First-principles data

zinc-blende CdTe in F-43m, Ag on Cd's site next to a vacancy of Te, charge +1, atom: Te with 1 Ag at 2.71 Å and 3 Cd at 2.80 to 2.82 Å, 2.7 Å from the defect; HSE06 ΔSCF on r²SCAN geometries (remark: such values missed their lab check, which had only other elements); Te 3d binding energy shift with respect to the pristine bulk 0.02 eV